Simulation summary

Compound	Symmetry	Case	Functional	Remark	Result	lab value
Ba2Bi2O5	P21/c	-	WC	doubtful	reciprocal of the direction-averaged inverse hole effective mass 1.233 m₀	-
SnHfO4	No. 65	-1.2% uniaxial strain along [100]	HSE06@PBE	-	theoretical band gap E_g 4.26 eV	-
rocksalt PbSe	-	+2% biaxial strain in the (111) plane, other dimensions held	PBE	-	conduction-band effective mass 0.14 m₀	unstrained PbSe (Fm-3m): electron mass 0.3 m_e (average weighted mass)
Ta4N5	I4/m	-	PBE	-	theoretical band gap E_g 0.00 eV	-
MgCuSe2	No. 187	-	SevenNet-0 (machine-learned potential)	doubtful: it includes the strain energy of another functional's geometry	formation energy from the elements -0.51 eV atom⁻¹	-
Be4Se3S	No. 215	-3% biaxial strain in the (111) plane	PET-OMat-S (machine-learned potential)	without LO-TO splitting	top zone-centre optical mode 642 cm-1	-
SnSb2Te4	-	2D slab, +3% biaxial strain in its plane	r²SCAN	-	mean distance to the closest neighbouring atom 3.098 angstrom; vertical distance between the top and bottom atoms 10.78 angstrom; shortest Sb–neighbor distance in the first coordination shell 3.037 angstrom; longest center-to-vertex distance in the Sb coordination polyhedron 3.231 angstrom	-
PtCoGeSi	No. 99	-	LAK	-	near-Fermi-level density of states (DOS, window half-width ≈ 0.2 eV) 0.590 states/eV per atom; mean Fermi speed 3.332 10⁵ m/s	-
Hf2CN	P2/m	-	PBE	-	near-Fermi-level density of states (DOS, window half-width ≈ 0.4 eV) 0.227 states/eV per atom; energy relative to the ordered Pm structure -5.770 meV/atom	-
Sn2CdMgO6	No. 31	-1.5% biaxial strain in the (001) plane	PBEsol	-	longest center-to-vertex distance in the O coordination polyhedron 2.497 angstrom; out-of-plane strain ε_⊥ for the (001) orientation 1.347 %	-
WTaSSe3	No. 6	+1.5% uniaxial strain along [100]	PBE+D3(BJ)	-	near-Fermi-level density of states (DOS, window half-width ≈ 0.4 eV) 0.346 states/eV per atom; total energy per atom referenced to zero strain 1.943 meV/atom; tension-positive uniaxial stress 2.353 GPa	-
TiHfSr2O6	No. 123	-	PBE	-	V/N 13.2 Å3/atom	-
ZnGaScO4	No. 160	on the lattice of InGaZnO4	PBEsol	-	mean distance to the closest neighbouring atom 1.990 angstrom; mean distance d_avg of the 6 nearest atoms from the Sc site 2.163 angstrom	-
Hg4Se3Te	No. 156	-	r²SCAN	-	ρ_calc 7.772 g/cc; mean distance to the closest neighbouring atom 2.703 angstrom; unit-cell edge length a 4.447 angstrom; length of lattice vector c 14.56 angstrom; mean distance d_avg of the 4 nearest atoms from the Hg site 2.727 angstrom	-
W3Cr5	Cmm2	-	PBEsol	-	formation energy from the elements 0.13 eV atom⁻¹	-
GaInCu2O4	No. 164	+2.4% biaxial strain in the (0001) plane, other dimensions held	PBE	-	average in-plane normal stress (+ tensile, − compressive) 5.450 GPa	-